We ran DFT (r2SCAN) on an O atom (bonded to 1 In, 1 Ga and 1 Zn; 2.58 Å from the defect) at an O vacancy holding one H (charge +1; as H on metal; the missing O was bonded to 2 In and 1 Ga; nearest metals Ga at 1.8 Å, In at 2.3 Å, In at 2.4 Å, Ga at 3.3 Å and Zn at 3.4 Å) in reduced-density amorphous InGaZnO<sub>4</sub> (ρ = 4.75 g cm⁻³) (remark: such values missed their lab check; a learned potential made the glass) and found that its nuclear quadrupole coupling constant C_Q of ¹⁷O is 5.28 MHz and its η<sub>Q</sub> is 0.42.